Calculated properties

r²SCAN+rVV10 predicts that PrPt2In6Sn [I4/mmm] has a density of 9.56 g/cm³, an energy above competing phases of 1 meV/atom and a states at Fermi level of 0.33 per eV per atom.
r2SCAN predicts that V4CrRu [Cmmm] has a density of 7.68 g/cm³, an energy above competing phases of 18 meV/atom, a cohesive energy of 4.98 eV/atom and a states at Fermi level of 0.44 per eV per atom.
HSE06 predicts that triclinic Hf8Ti15RuO48 [P1, triclinic] has a theoretical band gap of 2.39 eV.
r²SCAN+rVV10 predicts that tetragonal Hg6Tl [P4/mmm, tetragonal] has a theoretical band gap of 0.00 eV.
r2SCAN gives YFe2Si2 [I4/mmm] a shear modulus of 73 GPa and a Young's modulus of 183 GPa.
r2SCAN predicts that orthorhombic BaAg [Pnma, orthorhombic] has a bulk modulus of 24 GPa.
r²SCAN+rVV10 predicts that tetragonal Hf4RhCu [P4/mmm, tetragonal] has a density of 13.22 g/cm³, an energy above competing phases of 6 meV/atom, a cohesive energy of 6.51 eV/atom and a states at Fermi level of 0.55 per eV per atom.
r2SCAN gives orthorhombic LiGe2N3 [Cmc21, orthorhombic] an electron mass in the lightest direction of 0.27 mₑ, an electron mass in the heaviest direction of 0.36 mₑ, an electrons' distance to the next band at their edge of 1.97 eV, an electrons' least distance to the next band, among the states near their edge of 1.86 eV, a distance from the electrons' edge to the other spin's of 0.00 eV and a hole mass in the lightest direction of 1.16 mₑ.